Simulation summary

KCo2Se2 (No. 139)
functional: MS-PBEl
remark: doubtful: it relaxed to a cell whose proportions differ from the given one's by over 8%
calculated bandgap energy: 0.00 eV